Computed values

| Formula | Symmetry | Functional | m_e* [m_0] |
|---|---|---|---|
| ordered In0.75Ga0.25AlO3 | R3 | AM05 | 0.30 |